Computed values

gaseous InCl2(StBu), name: (tert-butanethiolato)dichloroindium; G0W0@ωB97X-D3(BJ)//ωB97X-D3(BJ) (remark: not checked against measurements); negative of the energy of occupied level 2 relative to vacuum, counted from the highest, degenerate levels grouped: 10.6 eV; negative of the energy of occupied level 3 relative to vacuum, counted from the highest, degenerate levels grouped: 11.5 eV; negative of the energy of occupied level 4 relative to vacuum, counted from the highest, degenerate levels grouped: 12.0 eV; negative of the energy of occupied level 5 relative to vacuum, counted from the highest, degenerate levels grouped: 12.2 eV; negative of the energy of occupied level 6 relative to vacuum, counted from the highest, degenerate levels grouped: 12.4 eV; negative of the energy of occupied level 7 relative to vacuum, counted from the highest, degenerate levels grouped: 12.7 eV
gaseous Al(EtCp), name: (ethylcyclopentadienyl)aluminium; G0W0@ωB97X-D3(BJ)//ωB97X-D3(BJ) (remark: not checked against measurements); negative of the energy of occupied level 2 relative to vacuum, counted from the highest, degenerate levels grouped: 9.0 eV; negative of the energy of occupied level 3 relative to vacuum, counted from the highest, degenerate levels grouped: 9.2 eV; negative of the energy of occupied level 4 relative to vacuum, counted from the highest, degenerate levels grouped: 12.4 eV; negative of the energy of occupied level 5 relative to vacuum, counted from the highest, degenerate levels grouped: 12.9 eV; negative of the energy of occupied level 6 relative to vacuum, counted from the highest, degenerate levels grouped: 13.4 eV; negative of the energy of occupied level 7 relative to vacuum, counted from the highest, degenerate levels grouped: 13.9 eV
gaseous SnH3(NHtBu), name: (tert-butylamido)trihydridotin; G0W0@ωB97X-D3(BJ)//ωB97X-D3(BJ) (remark: not checked against measurements); negative of the energy of occupied level 2 relative to vacuum, counted from the highest, degenerate levels grouped: 11.2 eV; negative of the energy of occupied level 3 relative to vacuum, counted from the highest, degenerate levels grouped: 11.7 eV; negative of the energy of occupied level 4 relative to vacuum, counted from the highest, degenerate levels grouped: 12.1 eV; negative of the energy of occupied level 5 relative to vacuum, counted from the highest, degenerate levels grouped: 12.4 eV; negative of the energy of occupied level 6 relative to vacuum, counted from the highest, degenerate levels grouped: 13.2 eV; negative of the energy of occupied level 7 relative to vacuum, counted from the highest, degenerate levels grouped: 13.2 eV
gaseous Al(acac)3, name: tris(acetylacetonato)aluminium; G0W0@ωB97X-D3(BJ)//ωB97X-D3(BJ) (remark: not checked against measurements); negative of the energy of occupied level 2 relative to vacuum, counted from the highest, degenerate levels grouped: 9.7 eV; negative of the energy of occupied level 3 relative to vacuum, counted from the highest, degenerate levels grouped: 11.0 eV; negative of the energy of occupied level 4 relative to vacuum, counted from the highest, degenerate levels grouped: 11.2 eV; negative of the energy of occupied level 5 relative to vacuum, counted from the highest, degenerate levels grouped: 11.9 eV; negative of the energy of occupied level 6 relative to vacuum, counted from the highest, degenerate levels grouped: 12.4 eV; negative of the energy of occupied level 7 relative to vacuum, counted from the highest, degenerate levels grouped: 12.5 eV
gaseous InMe2(SiCl3), name: dimethyl(trichlorosilyl)indium; G0W0@ωB97X-D3(BJ)//ωB97X-D3(BJ) (remark: not checked against measurements); negative of the energy of occupied level 2 relative to vacuum, counted from the highest, degenerate levels grouped: 9.9 eV; negative of the energy of occupied level 3 relative to vacuum, counted from the highest, degenerate levels grouped: 11.4 eV; negative of the energy of occupied level 4 relative to vacuum, counted from the highest, degenerate levels grouped: 11.8 eV; negative of the energy of occupied level 5 relative to vacuum, counted from the highest, degenerate levels grouped: 12.5 eV; negative of the energy of occupied level 6 relative to vacuum, counted from the highest, degenerate levels grouped: 14.1 eV; negative of the energy of occupied level 7 relative to vacuum, counted from the highest, degenerate levels grouped: 14.2 eV
gaseous Ga(OH)(Me-amd)2, name: bis(N,N'-dimethylacetamidinato)(hydroxo)gallium; G0W0@ωB97X-D3(BJ)//ωB97X-D3(BJ) (remark: not checked against measurements); negative of the energy of occupied level 2 relative to vacuum, counted from the highest, degenerate levels grouped: 9.6 eV; negative of the energy of occupied level 3 relative to vacuum, counted from the highest, degenerate levels grouped: 10.0 eV; negative of the energy of occupied level 4 relative to vacuum, counted from the highest, degenerate levels grouped: 10.4 eV; negative of the energy of occupied level 5 relative to vacuum, counted from the highest, degenerate levels grouped: 11.1 eV; negative of the energy of occupied level 6 relative to vacuum, counted from the highest, degenerate levels grouped: 11.6 eV; negative of the energy of occupied level 7 relative to vacuum, counted from the highest, degenerate levels grouped: 11.7 eV
gaseous AlH(OMe)2, name: hydridodimethoxoaluminium; G0W0@ωB97X-D3(BJ)//ωB97X-D3(BJ) (remark: not checked against measurements); negative of the energy of occupied level 2 relative to vacuum, counted from the highest, degenerate levels grouped: 11.2 eV; negative of the energy of occupied level 3 relative to vacuum, counted from the highest, degenerate levels grouped: 12.7 eV; negative of the energy of occupied level 4 relative to vacuum, counted from the highest, degenerate levels grouped: 15.2 eV; negative of the energy of occupied level 5 relative to vacuum, counted from the highest, degenerate levels grouped: 15.5 eV; negative of the energy of occupied level 6 relative to vacuum, counted from the highest, degenerate levels grouped: 15.6 eV; negative of the energy of occupied level 7 relative to vacuum, counted from the highest, degenerate levels grouped: 15.9 eV
gaseous SnOCl2, name: dichlorooxotin; G0W0@ωB97X-D3(BJ)//ωB97X-D3(BJ) (remark: not checked against measurements); negative of the energy of occupied level 2 relative to vacuum, counted from the highest, degenerate levels grouped: 12.1 eV; negative of the energy of occupied level 3 relative to vacuum, counted from the highest, degenerate levels grouped: 12.7 eV; negative of the energy of occupied level 4 relative to vacuum, counted from the highest, degenerate levels grouped: 12.9 eV; negative of the energy of occupied level 5 relative to vacuum, counted from the highest, degenerate levels grouped: 13.5 eV; negative of the energy of occupied level 6 relative to vacuum, counted from the highest, degenerate levels grouped: 13.5 eV; negative of the energy of occupied level 7 relative to vacuum, counted from the highest, degenerate levels grouped: 14.4 eV